Computed values

4H-SiC (P63mc), F on C's site next to interstitial O, 4H polytype, charge +1, Cs symmetry, atom: the defect's O, with 2 Si as neighbours
functional: r2SCAN meta-GGA
Si–O–Si bond angle: 151 °